Computed values

Calculations on Al3InP4 with a thickness of 1.05 µm and a doping concentration of 1 × 10¹⁵ cm⁻³ with VASP (mBJ) yield a reverse bias at breakdown of 76.1 V, an electron ionization threshold energy of 3.56 eV and an electron drift speed at breakdown of 0.626 10⁷ cm/s.